Simulation summary

Compound	Case	Method	Remark	Coating-induced spin moment change of the ferromagnetic slab [μB per molecule]
bare Ni(111)	ordered monolayer of the thiol C12H10S (R-SH → RS* + ½ H2, R = biphenyl-4-yl), 3.85 molecules per nm², 2 per cell	BEEF-vdW on rev-vdW-DF2 geometries	not checked against measurements; uncertain by about 0.2 μB	-0.4